With WC, we obtain for a neutral Te interstitial in Pb2SnSeTe2 (P3m1) (24-atom cell, from the pure elements) (remark: doubtful: it includes the strain energy of another functional's geometry) an E_f of 1.99 eV.